First-principles data

MnFeCo2 (P4mm), uniaxial [100] strain of -0.5%
functional: MEAM (force field)
E_strained − E_unstrained: 0.155 meV atom⁻¹
uniaxial stress σ (positive in tension): -0.871 GPa